Simulation summary

1. NaK2Cs3P3H3 (space group #146): mTASK (remark: doubtful) hole mass (harmonic mean over directions) 3.295 m_e
2. GaCaLiN2 (space group #14), (010) surface plane, d_slab = 6.9 Å: PBEsol+D3 ionization potential 3.79 eV
3. HgGe2S2 (space group #166), (11-20) surface plane, d_slab = 3.6 Å: PBEsol surface energy 0.39 J/m2
4. Sb4STe5, V_Sb^{0} (next to 2 S and 4 Te) in a sheet, 40-atom simulation cell: HSE06 work function 4.31 eV
5. PtPd3Cu3 (space group R-3): PBEsol volume 13.3 Å³/atom
6. V2Fe3Al (space group P4/mmm), (110) surface, 8.0 Å film: r²SCAN (remark: doubtful) density of states within about 0.2 eV of the Fermi level 0.787 states/eV per atom, spin polarisation near the Fermi level -20.74 %, largest spin moment on one atom 2.623 μB
7. GaCaBa (space group #129): PBEsol (remark: without LO-TO splitting) highest zone-center phonon 196 cm-1
8. rutile iridium dioxide: vdW-DF-C09 density of states within about 0.4 eV of the Fermi level 0.477 states/eV per atom
9. Ca3VN3 (space group Cmcm), (001) surface, 5.0 Å film: HSE06 theoretical smallest direct gap 1.646 eV
10. CaAu8Al4 (space group C2/m): PBEsol density of states within about 0.4 eV of the Fermi level 0.307 states/eV per atom
11. BaCuSnSb (space group Cmcm): PET-MAD-S 1.6 (machine-learned potential) bulk modulus 51 GPa
12. AlGaTi4N2 (space group #187), V_Ti^{0} (site 1 of 2), relative to the pure elements, supercell of 32 atoms: HSE06 (remark: doubtful: it includes the strain energy of another functional's geometry) formation energy 3.54 eV
13. Co2P2O7 (space group C2/m), (110) surface, 15.0 Å film: PBEsol (remark: doubtful: the cell isn't fully relaxed) electron affinity 5.55 eV
14. Ni2Pt3Co (space group #12), (100) surface plane, d_slab = 12.9 Å: optB86b-vdW (remark: doubtful: it includes the strain energy of another functional's geometry) surface energy 1.97 J/m2
15. GaCuSr2O3S (space group #129), (100) surface plane, d_slab = 5.8 Å: LDA+U (remark: doubtful: it includes the strain energy of another functional's geometry) surface energy 1.26 J/m2
16. Ba2CaWO6 (space group C2/m), (010) surface, 5.9 Å film: SG4 electron affinity 2.00 eV
17. Sc3LaN2O3 (space group #8): HSE06 mean distance from La to its 3 nearest neighbours 2.341 Å, mean distance from Sc to its 3 nearest neighbours 2.108 Å
18. Sc3GeN (space group #63): HSEsol density of states within about 0.4 eV of the Fermi level 0.455 states/eV per atom
19. CrRbCs2F6 (space group #225): DD-RSH-CAM theoretical band gap 11.47 eV
20. GaCoRhFe (space group #216), (110) surface plane, d_slab = 4.1 Å: PBEsol (remark: doubtful) spin polarisation near the Fermi level -45.01 %
21. AlTa2Ti2C3 (space group #156): MACE-MPA-0 (machine-learned potential) formation energy -0.75 eV/atom
22. IrMnMoSi (space group #216), (110) surface plane, d_slab = 6.3 Å: r²SCAN (remark: doubtful) theoretical band gap 0.00 eV
23. GaNiTi4N2 (space group #187), (11-20) surface plane, d_slab = 7.4 Å: BEEF-vdW density of states within about 0.2 eV of the Fermi level 0.741 states/eV per atom
24. Cu2CaO3 (space group #59), Sb_Ca, 1 out of 8: r²SCAN lattice constant a 4.149 Å, lattice constant b 9.980 Å, lattice constant c 3.601 Å, mean distance from the doped site to its 6 nearest neighbours 2.406 Å, change in volume per atom 2.201 %
25. Zn2AuMg (space group #139), (100) surface plane, d_slab = 8.1 Å: vdW-DF2 (remark: doubtful: it includes the strain energy of another functional's geometry) surface energy 0.85 J/m2
26. ZrCuSi (space group Pnma): r²SCAN volume 15.4 Å³/atom
27. LiMgCl2Br (space group P21/m): HSE06 theoretical band gap 6.15 eV
28. Al2Fe (space group #227), V_Al^{0} (12-fold site), supercell size: 24 atoms, chemical potential limit: Al-rich: MACE-MPA-0 (machine-learned potential) formation energy 1.71 eV
29. beta1-trinickel silicide, Au_Si, doped with 25% gold: PBEsol+DMFT largest lasting moment of a d shell in the paramagnet 0.131 μB, largest instantaneous moment of a d shell 1.005 μB
30. Ti3C2O (space group #12): r²SCAN density of states within about 0.4 eV of the Fermi level 0.329 states/eV per atom
31. perovskite lanthanum indate: r2SCAN0 theoretical band gap 5.51 eV
32. ZnV4C2S (space group #187), (11-20) surface plane, d_slab = 4.5 Å: N12 density of states within about 0.2 eV of the Fermi level 0.658 states/eV per atom